Simulation summary

With r²SCAN, we obtain for an O atom (bonded to 3 In and 1 Ga; 3.69 Å from the defect) at interstitial H (charge +1; as a hydroxyl; nearest metals Zn at 2.3 Å, Ga at 2.4 Å, In at 2.5 Å, In at 2.8 Å and Zn at 3.0 Å) in a-InGaZnO4 model prepared by cooling at 3 K/ps (remark: not checked against measurements; a learned potential made the glass; includes a lasting rearrangement of the glass; without the cell's charged background, about 0.2 eV higher per unit of positive charge; with the core hole its sign may differ) an initial-state O 1s core-level binding energy shift relative to the O average in the defect-free film of 0.29 eV and an O 1s binding energy shift without final-state effects, relative to the same atom in the absence of the defect of 0.01 eV.

Calculations on the reaction SnH4(g) → SnH3* + H* (dissociative adsorption) at two neighbouring atoms of a step's edge (bare Si and bare Si) on otherwise H-terminated Si(001)-(2×1) with nonrebonded SB steps (in-plane supercell area 4.73 nm²) with HSE06-D3(BJ)//r2SCAN+rVV10 (remark: not checked against measurements) yield a binding energy before reaction (negative if bound) of -0.40 eV and a product energy referenced to the separated reactants of -2.81 eV.

Calculations on the reaction Al(N(CH3)2)* → Al* + N(CH3)2* on Al/Rh-terminated RhAl(110) with RPBE//rev-vdW-DF2 (remark: this method puts whole depositions too far uphill) yield a reaction energy with each species adsorbed separately of 1.44 eV.

With r²SCAN, we obtain for an O atom (bonded to 2 In and 1 Zn; 3.37 Å from the defect) at an O vacancy holding two H (charge +2; as one H on metal and a hydroxyl; the missing O was bonded to 4 In; nearest metals In at 2.0 Å, In at 2.3 Å, In at 2.4 Å, In at 2.7 Å and In at 3.6 Å) in amorphous mixed oxide of indium, gallium and zinc in the atomic proportions 2:1:1 (remark: such values missed their lab check; a learned potential made the glass; the sign means little, as η is near 1) a ¹⁷O QCC (C_Q) of 3.47 MHz and an electric-field-gradient (EFG) asymmetry η of 0.99.

Calculations on the gas-phase dissociative ionization e⁻ + Me2S2 → CH3SS⁺ + CH3 + 2 e⁻ (parent molecule: dimethyl disulfide) with B2GP-PLYP-D3(BJ)//ωB97X-D3(BJ) (remark: not checked against measurements) yield a reaction threshold energy from thermochemistry at 0 K of 11.00 eV.

Calculations on the reaction CH3C(O)CC(CH)O* + O* → CH2C(O)CC(CH)O* + OH* on Ir(211) with harmonic transition-state theory on optB88-vdW//rev-vdW-DF2 (remark: the same calculation in rev-vdW-DF2 missed its lab check on barriers) yield a base-10 logarithm of the per-site forward rate constant in s⁻¹ at 200 °C and unit coverages of 0.0, a base-10 logarithm of the per-site forward rate constant in s⁻¹ at 300 °C and unit coverages of 2.2, a base-10 logarithm of the per-site forward rate constant in s⁻¹ at 400 °C and unit coverages of 3.7 and a log₁₀(k_−1/s⁻¹), reverse step, per site with θ = 1 for each reacting adsorbate, T = 300 °C of 1.4.

With r2SCAN+rVV10, we obtain for m-phase ZrO2 (P21/c) with a carbon content of 12.5% of all cations (σ = 0, single SQS configuration, Zr28C4O64) a mean net Bader charge of C of 2.38 e, a mean net Bader charge of Zr of 2.67 e and a mean net Bader charge of O of -1.32 e.

Calculations on a single Zr adatom on Zr(0001) with PBEsol (remark: the same calculation in r2SCAN+rVV10 missed its lab check on metal adatoms) yield an energy of adsorption from the free atom (negative for stable adsorption) of -5.604 eV.